First-principles data

| crystal | symmetry | method | result |
|---|---|---|---|
| PPd6Sr2 | C2/m | r2SCAN | ⟨q_Bader⟩(Sr) 1.35 e; ⟨q_Bader⟩(Pd) -0.42 e; ⟨q_Bader⟩(P) -0.15 e |
| Ti4AlSnC2 | P-6m2 | r2SCAN | ⟨q_Bader⟩(Ti) 1.47 e; ⟨q_Bader⟩(Al) -0.83 e; ⟨q_Bader⟩(Sn) -0.87 e; ⟨q_Bader⟩(C) -2.09 e |